Computed values

We ran TASK on r2SCAN geometries on heavily S-doped 4H-SiC (P6_3mc) with 6.25% substitution on the Si sublattice (3.0×10²¹ cm⁻³) (periodic supercell, dopant charge state q = 0, k site next to 4 C, undoped r2SCAN cell parameters, site point group C_s, SOC not included) (remark: not checked against measurements) and found that its computed band center of the S p-derived in-gap state above the valence band edge is 1.60 eV, its computed sulfur p gap-level bottom, from the VBM is 0.72 eV, its computed E_top(S p gap level) − E_VBM is 2.03 eV, its electron filling of the sulfur p level in the bandgap is 100 % and its S-projected weight of the S p-derived gap state is 29 %.